Simulation summary

(010) Ga3P2As surface (Cm, No. 8), 17.5 Å film
functional: r²SCAN
remark: doubtful: it includes the strain energy of another functional's geometry
surface energy γ: 0.80 J m⁻²

(11-20) AlBN2 surface (P3m1, No. 156), 8.6 Å film
functional: GGA-PBEsol
surface energy γ: 1.07 J m⁻²

(010) CsI3 surface (Pnma, No. 62), 6.8 Å film
functional: PET-OMAD-S (machine-learned potential)
surface energy γ: 0.05 J m⁻²

LiAgCl2 (P4/mmm), (110) surface, 8.0 Å film
functional: PET-OMAD-S (machine-learned potential)
surface energy γ: 0.15 J m⁻²

(111) fluorite-type Al2Pt surface (Fm-3m, No. 225), 10.2 Å film
functional: GGA-PBEsol
surface energy γ: 1.30 J m⁻²

(001) CuP2 surface (P21/c, No. 14), 7.0 Å film
functional: MACE-MPA-0+D3(BJ) (machine-learned potential)
surface energy γ: 1.37 J m⁻²

In2AlAs2Sb (Imm2), (100) surface, 6.4 Å film
functional: WC
remark: doubtful: it includes the strain energy of another functional's geometry
surface energy γ: 0.60 J m⁻²

(001) rock-salt HfC surface, 13.9 Å film
functional: r²SCAN
remark: doubtful: it includes the strain energy of another functional's geometry
surface energy γ: 1.84 J m⁻²
observed: HfC (phase not stated): mean surface energy = 1.825 J/m² (1773 K, multiphase equilibrium)

(110) NiPdGeSi surface (Pmm2, No. 25), 7.0 Å film
functional: r²SCAN
remark: doubtful: it includes the strain energy of another functional's geometry
surface energy γ: 0.82 J m⁻²

(001) ZrSrO3 surface (Pnma, No. 62), 8.7 Å film
functional: rigid-ion Morse (force field)
surface energy γ: 1.86 J m⁻²

(0001) β-Sn3N4 surface, 5.2 Å film
functional: GGA-PBE
remark: doubtful: it includes the strain energy of another functional's geometry
surface energy γ: 1.52 J m⁻²

(110) PbFeRu2 surface (Fm-3m, No. 225), 4.4 Å film
functional: GGA-PBE
remark: doubtful: it includes the strain energy of another functional's geometry
surface energy γ: 1.01 J m⁻²

(110) VTiC2 surface (P4/mmm, No. 123), 8.4 Å film
functional: r²SCAN
surface energy γ: 1.42 J m⁻²

(010) AlInO3 surface (Cc, No. 9), 12.1 Å film
functional: GGA-PBEsol
surface energy γ: 1.30 J m⁻²

(11-20) wurtzite ZnTe surface, 6.5 Å film
functional: GGA-PBE
surface energy γ: 0.22 J m⁻²
observed: ZnTe (F-43m): surface energy = 0.56 J/m² ((110) face, fracture energy, fracture experiments)

CdZn3O4 (P3m1), (11-20) surface, 6.6 Å film
functional: GGA-PBEsol
surface energy γ: 0.85 J m⁻²

(11-20) TiWC2 surface (R-3m, No. 166), 6.1 Å film
functional: PET-OMat-S (machine-learned potential)
surface energy γ: 2.65 J m⁻²

(11-20) RbAsF6 surface (R-3, No. 148), 7.6 Å film
functional: PET-OMAD-S (machine-learned potential)
surface energy γ: 0.07 J m⁻²

(110) rock-salt SnAs surface (Fm-3m, No. 225), 10.1 Å film
functional: GGA-PBE
remark: doubtful: it includes the strain energy of another functional's geometry
surface energy γ: 0.52 J m⁻²

(11-20) NiAs-type CrSb surface (P63/mmc, No. 194), 6.0 Å film
functional: GGA-PBEsol
remark: doubtful: it includes the strain energy of another functional's geometry
surface energy γ: 1.27 J m⁻²

(100) NiPtGeSi surface (Pmn21, No. 31), 7.0 Å film
functional: GGA-PBEsol
surface energy γ: 1.65 J m⁻²

(001) Ti4HfN5 surface (I4/m, No. 87), 8.7 Å film
functional: PET-OMat-S (machine-learned potential)
surface energy γ: 1.10 J m⁻²

nickeline (NiAs) (P63/mmc), (10-10) surface, 12.7 Å film
functional: GGA-PBEsol
surface energy γ: 1.05 J m⁻²

chalcopyrite AgInSe2 (I-42d), (110) surface, 4.3 Å film
functional: rev-vdW-DF2
remark: doubtful: it includes the strain energy of another functional's geometry
surface energy γ: 0.37 J m⁻²

Sr2ZnWO6 (P21/c), (010) surface, 11.2 Å film
functional: GGA-PBE
remark: doubtful: it includes the strain energy of another functional's geometry
surface energy γ: 1.01 J m⁻²

Ge7C (P3m1), (11-20) surface, 3.8 Å film
functional: PET-OMat-S (machine-learned potential)
surface energy γ: 0.48 J m⁻²

HfZr2S6 (P-3m1), (11-20) surface, 7.0 Å film
functional: r²SCAN
surface energy γ: 0.13 J m⁻²

(110) AlInN2 surface (I-42d, No. 122), 10.0 Å film
functional: PET-MAD-S 1.6+D3(BJ) (machine-learned potential)
surface energy γ: 2.17 J m⁻²

(110) PdPtFe2 surface (Pmmm, No. 47), 8.7 Å film
functional: GGA-PBE
remark: doubtful: it includes the strain energy of another functional's geometry
surface energy γ: 1.70 J m⁻²

AgCuSn (I4/mmm), (100) surface, 6.2 Å film
functional: GGA-PBEsol
remark: doubtful: the cells may differ in a second way, such as a distortion that only some of them made, so their differences needn't come from the stated change
surface energy γ: 0.93 J m⁻²

(001) Ta2HfC3 surface (Immm, No. 71), 14.4 Å film
functional: r²SCAN
surface energy γ: 3.86 J m⁻²

(010) NiPtW surface (Imm2, No. 44), 7.5 Å film
functional: PET-OMat-S (machine-learned potential)
surface energy γ: 2.85 J m⁻²